Calculated properties

At the PBE0-D3(BJ)/SMD//B3LYP-D4 level, the aqueous cleavage of the Si-C bond of Si(OH)3-CH2OH (a cluster model of a low-k film, as made or after a plasma) by HF (3 extra explicit H2O, [etchant] = 1 M, associative alternative to the lowest pathway found) (remark: this method missed its lab check) shows a Δ‡G at 25 °C (greatest increase from the reactants or any preceding local minimum) of 153.9 kJ/mol.
At the DFT-r2SCAN level, an O atom (bonded to 2 Ga and 1 Zn; 2.34 Å from the defect) at an O vacancy (charge +2; the missing O was bonded to 4 Zn; nearest metals Zn at 2.1 Å, Zn at 2.4 Å, Zn at 2.5 Å, Zn at 2.9 Å and Ga at 3.0 Å) in amorphous gallium zinc oxide with an atomic Ga:Zn ratio of 1:2 (remark: such values missed their lab check; a learned potential made the glass; includes a lasting rearrangement of the glass) shows a C_Q(¹⁷O) of 3.06 MHz and an electric-field-gradient (EFG) asymmetry η of 0.59.